Computed values

HSE06 predicts that tetragonal AlCuP4Si2 [I-4, tetragonal] has a complexity factor of the electrons in HSE06 of 1.7, an electron mass in HSE06, in the lightest direction of 0.30 mₑ, an electron mass in HSE06, in the heaviest direction of 0.75 mₑ, a least vertical distance from the electrons' band to the next, near its edge, in HSE06 of 0.12 eV, an assured complexity factor of the electrons in HSE06 of 1.3 and an assured density-of-states mass of the electrons in HSE06 of 0.46 mₑ.
r²SCAN+rVV10 gives the (102) chalcopyrite Ga0.5Al0.5As surface [I-42d, tetragonal] an ionization energy of 5.42 eV.
PBEsol gives cubic Ir7Lu4OsSc4 [P-43m, cubic] a bulk modulus of 173 GPa.
r2SCAN gives orthorhombic GaGe [Cmcm, orthorhombic] a density of 5.63 g/cm³, an energy above competing phases of 212 meV/atom, a cohesive energy of 3.15 eV/atom and a states at Fermi level of 0.35 per eV per atom.
r2SCAN predicts that tetragonal As2Be4Te [I-4m2, tetragonal] has a volume of 16.9 Å³/atom.
r²SCAN, for the best-conducting or the mean polarisation predicts that orthorhombic Hf5N8Sc2 [Immm, orthorhombic] has an energy of the lowest plasmon for the best-conducting or the mean polarisation of 1.67 eV.
r²SCAN+rVV10 predicts that orthorhombic indium(II) sulfide [Pnnm, orthorhombic] has a bulk modulus of 35 GPa.
r2SCAN gives tetragonal Be2GeS4 [P-42m, tetragonal] a density of 3.00 g/cm³, an energy above competing phases of 56 meV/atom and a cohesive energy of 4.14 eV/atom.
r2SCAN gives hexagonal Mn2Si [P-62m, hexagonal] a density of 5.86 g/cm³, a cohesive energy of 4.03 eV/atom and a states at Fermi level of 0.353 per eV per atom. Measurements on Mn2Si (phase not stated) find a density of 6.2 g/cm³ (288 K).
Boltzmann equation in r²SCAN, with Zn's mass set to 9 predicts that chalcopyrite zinc germanium diphosphide [I-42d, tetragonal] (temperature: 300, mass of: Zn, mass: 9.0) has a share of the lattice thermal conductivity that is tunnelling between modes at 300 K by the Boltzmann equation in r2SCAN, with one element's mass changed of 0.33 %, a share of the heat-carrying phonons' scattering that is by four-phonon collisions at 300 K by the Boltzmann equation in r2SCAN, with one element's mass changed of 5.8 %, a free path beyond which half of the heat is carried at 300 K by the Boltzmann equation in r2SCAN, with one element's mass changed of 461.4 nm, a lattice thermal conductivity along a at 300 K by the Boltzmann equation in r2SCAN, with one element's mass changed of 50.55 W/(m K), a lattice thermal conductivity along b at 300 K by the Boltzmann equation in r2SCAN, with one element's mass changed of 50.55 W/(m K) and a lattice thermal conductivity along c at 300 K by the Boltzmann equation in r2SCAN, with one element's mass changed of 50.89 W/(m K).
r²SCAN+rVV10, from the Fermi surface predicts that cubic thallium monotelluride [Fm-3m, cubic] has a mean plasma frequency of 6.42 eV.
r2SCAN predicts that Li3CaB6C6 [P-31m] has a bulk modulus of 141 GPa.
r2SCAN predicts that cubic N4Sc3Zr [Pm-3m, cubic] has an energy of formation of -2.15 eV/atom.
r²SCAN+rVV10 gives hexagonal tantalum(IV) carbide [P63/mmc, hexagonal] a width of the hyperbolic range of photon energy of 0.00 eV, a chroma C* of 21, a lightness L* of 79, a redness a* of -2, a yellowness b* of 20 and a least plasma energy over polarisations of 3.88 eV.
r2SCAN gives ScCuAl4 [P4/mmm] an energy of formation of -0.39 eV/atom.
r²SCANh gives pyrochlore cadmium niobate a net moment of 0.00 μB/atom.